1. amorphous oxide of In and Zn in the atomic ratio 1:5, In atom (neighbours O at 2.14, 2.19, 2.23 and 2.42 Å; nearest metal Zn at 3.07 Å; 2.22 Å from the defect) with the most spin in its sphere at an O vacancy holding one H (charge 0; as H on metal; the missing O was bonded to 3 In; nearest metals In at 2.1 Å, In at 2.2 Å, In at 2.8 Å, In at 3.5 Å and Zn at 3.6 Å): HSE06 on r2SCAN geometries (remark: not checked against measurements; a learned potential made the glass; it may ionize in a larger cell; this method's Ga and In couplings were 30 to 70% too small in two measured radicals; the isotropic part lacks core polarization; this form is never the stable one in HSE06) ¹¹⁵In Fermi contact hyperfine coupling 6745 MHz, weakest principal hyperfine coupling to the indium-115 nucleus 6660 MHz, principal ¹¹⁵In hyperfine coupling constant of intermediate magnitude 6664 MHz, principal value of A(¹¹⁵In) with the largest magnitude 6912 MHz
2. amorphous Ga-Zn oxide (Ga:Zn = 5:1), Ga atom (bonded to 5 O; 3.67 Å from the defect) at an O vacancy holding one H (charge +1; as H on metal; the missing O was bonded to 3 Ga; nearest metals Ga at 1.6 Å, Ga at 1.9 Å, Ga at 2.3 Å, Ga at 3.2 Å and Ga at 3.6 Å): LAK on r2SCAN geometries (remark: such values missed their lab check; a learned potential made the glass; includes a lasting rearrangement of the glass) ⁷¹Ga quadrupolar coupling constant C_Q 13.7 MHz
3. metathesis reaction Hf(C<sub>2</sub>H<sub>5</sub>)Cl<sub>3</sub> + Zn(C<sub>2</sub>H<sub>5</sub>)<sub>2</sub> → Hf(C<sub>2</sub>H<sub>5</sub>)<sub>2</sub>Cl<sub>2</sub> + Zn(C<sub>2</sub>H<sub>5</sub>)Cl in the gas phase: ωB97X-D3(BJ) ΔS<sub>r</sub>(T = 298 K, P = 1 bar) -2.2 J/(mol K), ΣZPE(products) − ΣZPE(reactants) -2.0 kJ mol⁻¹
4. oxygen vacancy with incorporated nitrogen near the interface between amorphous ZrO<sub>2</sub> and the amorphous SiO<sub>2</sub> beneath it, 0.3 Å into the amorphous ZrO2 from interface 1: r²SCAN (remark: one site in one model; a lower structure may be missing; the defect moves or rebonds away from this site; includes a wider rearrangement of the stack; not checked against measurements) binding energy with respect to atomic N (positive = exothermic binding), q = +2 → +2 1.31 eV, binding energy of N relative to a free N atom (positive if bound), Fermi level at the VBM of amorphous ZrO<sub>2</sub> 1.31 eV
5. baddeleyite-type HfO<sub>2</sub>, Sc-W pair (ScHf–WHf), charge +1: r²SCAN (remark: such values missed their lab check) initial-state chemical shift of the oxygen 1s binding energy for one atom 1.2 Å from the centre of the defect, referenced to the perfect lattice 0.79 eV, initial-state chemical shift of the oxygen 1s binding energy for one atom 1.3 Å from the centre of the defect, referenced to the perfect lattice 1.26 eV, initial-state chemical shift of the oxygen 1s binding energy for one atom 2.4 Å from the centre of the defect, referenced to the perfect lattice 1.53 eV, initial-state chemical shift of the oxygen 1s binding energy for one atom 2.5 Å from the centre of the defect, referenced to the perfect lattice -0.10 eV, O 1s binding energy shift from the defect-free crystal in the initial-state approximation, for one atom 2.6 Å from the defect centre (lower value of 2 site types at this distance) 0.05 eV, initial-state O 1s core-level binding energy shift relative to the pristine crystal for an atom 2.6 Å from the defect center (higher value of 2 inequivalent site types at that distance) 0.38 eV
6. amorphous In-Ga-Zn-O (In:Ga:Zn = 1:4:1), O atom (bonded to 1 In and 2 Ga; 2.76 Å from the defect) at an O vacancy (charge 0; the missing O was bonded to 1 In and 2 Ga; nearest metals Ga at 1.3 Å, In at 1.9 Å, Ga at 2.0 Å, Zn at 3.3 Å and Ga at 3.4 Å): HSE06 on r2SCAN geometries (remark: such values missed their lab check; a learned potential made the glass) C_Q(¹⁷O) 5.43 MHz
7. gas-phase dissociative ionization e⁻ + c-C4H3F5 → C4H3F4⁺ (SMILES F[C]1CC(F)C1(F)F) + F + 2 e⁻, parent molecule: 1,1,2,2,3-pentafluorocyclobutane: CCSD(T)//ωB97X-D3(BJ) thermodynamic threshold (T = 0 K) 13.68 eV
8. wurtzite-type ZnS with magnesium substituted on 16.7% of the cation sites, stress-free, one quasi-random Zn40Mg8S48 cell: r2SCAN+rVV10 Bader charge of Zn (average) 0.97 e, Bader charge of Mg (average) 1.67 e, Bader charge of S (average) -1.09 e